Computed values

| Formula | Space group | Case | Method | Result |
|---|---|---|---|---|
| Nb5Te4 | I4/m | - | DFT (PBE) | mean density of states in a window of roughly ±0.4 eV centred on E_F 0.594 states/eV per atom |
| Cs5AgSeS2 | Cm | - | DFT (PBE) | mean nearest-neighbor distance d_NN(Se) 2.754 Å; mean nearest-neighbor distance d_NN(S) 2.528 Å |
| HfSiC2 | R3m | Nb substituting for Hf, under +2.25% of biaxial strain in the (0001) plane (on the ordered crystal's own axes), 1 in 7 | DFT (PBE) | largest on-site spin moment 0.107 μ_B |
| PdNi2 | Immm | (010) surface, 8.8 Å film | DFT (PBEsol) | net magnetization 0.60 μB/atom |